Cu (space group Fm-3m) (under [211] uniaxial tensile stress) was studied in DFT-r2SCAN, where its bond length d of the most stretched Cu–Cu pair at a tensile strain of 0% equals 2.527 Å, its bond length d of the most stretched Cu–Cu pair at a tensile strain of 1% equals 2.543 Å, its bond length d of the most stretched Cu–Cu pair at a tensile strain of 2.5% equals 2.568 Å, its bond length d of the most stretched Cu–Cu pair at a tensile strain of 5% equals 2.611 Å and its bond length d of the most stretched Cu–Cu pair at a tensile strain of 7.5% equals 2.656 Å.